Simulation summary

Mg2Pt (space group I4/mcm)
functional: PBEsol + SOC
high-energy cut-off of the phonon spectrum: 42 meV

cubic Laves phase Al<sub>2</sub>Lu
functional: r2SCAN
high-energy cut-off of the phonon spectrum: 53 meV

intermetallic Y<sub>3</sub>Ir<sub>2</sub>In<sub>3</sub> (space group P-62m)
functional: PBEsol + SOC
high-energy cut-off of the phonon spectrum: 24 meV

La5BiTe4 (space group I4/mmm)
functional: r2SCAN
high-energy cut-off of the phonon spectrum: 18 meV

intermetallic NdCuAl<sub>3</sub> (space group I4mm)
functional: r2SCAN
high-energy cut-off of the phonon spectrum: 44 meV

La5AsTe4 (space group I4/mmm)
functional: r2SCAN
high-energy cut-off of the phonon spectrum: 22 meV

intermetallic ScAu<sub>2</sub> (space group I4/mmm)
functional: PBEsol + SOC
high-energy cut-off of the phonon spectrum: 33 meV

Sc2Rh5SiB2 (space group P4/mbm)
functional: r2SCAN
high-energy cut-off of the phonon spectrum: 80 meV

chalcopyrite MgSiAs<sub>2</sub>, electrons
functional: PBEsol on HSE06 bands
high-energy cut-off of the phonon spectrum: 51 meV

intermetallic La<sub>2</sub>Rh<sub>2</sub>Au (space group Cmmm)
functional: PBEsol + SOC
high-energy cut-off of the phonon spectrum: 22 meV

LaMg3 (space group Fm-3m)
functional: r2SCAN
high-energy cut-off of the phonon spectrum: 29 meV

barium palladium silicide (BaPdSi<sub>3</sub>) (space group I4mm)
functional: r2SCAN
high-energy cut-off of the phonon spectrum: 41 meV

CuPN<sub>2</sub> (space group I-42d), electrons
functional: PBEsol on HSE06 bands + SOC
high-energy cut-off of the phonon spectrum: 140 meV

Zr5Sn3B (space group P63/mcm)
functional: r2SCAN
high-energy cut-off of the phonon spectrum: 64 meV

intermetallic Mg<sub>2</sub>PdIn (space group P4/mmm)
functional: r2SCAN
high-energy cut-off of the phonon spectrum: 35 meV

intermetallic BaSn (space group Cmcm)
functional: PBEsol + SOC
high-energy cut-off of the phonon spectrum: 18 meV